Calculated properties

Calculations on the reaction Si-N + H2 → Si-H + H-N of one molecule with one Si-N bond in non-crystalline SiBCN with 8 atom % H (represented by Si28B24N54C8H10) (at one 1.9 Å bond picked for a low product, with the attacked Si bonded to 3 N and 1 C, and the leaving N to 1 B and 2 Si at angles of 103° and 154° to the bond) with transition-state theory on r2SCAN+rVV10 (remark: not checked against measurements; the glass is a bond-switching model; other bonds change too; rough, as the saddle's unstable mode wasn't resolved; no tunnelling or back reaction) yield a log10 of the prefactor in s⁻¹ (including the zero-point term, 25 °C) of 13.5, a log10 of the prefactor in s⁻¹ (including the zero-point term, 400 °C) of 13.3 and a log10 of the prefactor in s⁻¹ (including the zero-point term, 900 °C) of 13.2.
Calculations on a free-standing 0.8 nm diameter [110] nanowire of CuAl2 [I4/mcm] (30 atoms per repeat, as Al20Cu10, 300 K, current along the wire) with PBEsol on rescaled r2SCAN geometries (remark: not checked against measurements) yield a ballistic conductance of 4.44 G₀, a ballistic conductance per cross-sectional area of 0.674 ×10¹⁵ S/m², a ratio to the bulk's ballistic conductance per area of 0.752 and a ratio to the bulk's conductivity (at the same constant relaxation time) of 0.312.
Calculations on the reaction 2 NiAl(s) + Al(CH3)3(g) → Ni2Al3(s) + 3/4 C(s) + 9/4 CH4(g) with optB88-vdW//rev-vdW-DF2 (remark: this method missed its lab check, putting depositions too far uphill) yield an electronic reaction energy of -1.71 eV, a reaction free energy with each gas at 1 bar (200 °C) of -1.98 eV, a reaction free energy with each gas at 1 bar (300 °C) of -2.04 eV and a reaction free energy with each gas at 1 bar (400 °C) of -2.10 eV.
With scalar-relativistic Hartree-Fock, we obtain for an isolated neutral Rh–Au atom pair (lowest electronic state found, unrestricted calculation) (remark: unlike r2SCAN's) a net number of unpaired spins (0.5 Å apart) of 2, a net number of unpaired spins (0.6 Å apart) of 2, a net number of unpaired spins (0.7 Å apart) of 2, a net number of unpaired spins (1.4 Å apart) of 4 and a net number of unpaired spins (1.6 Å apart) of 4.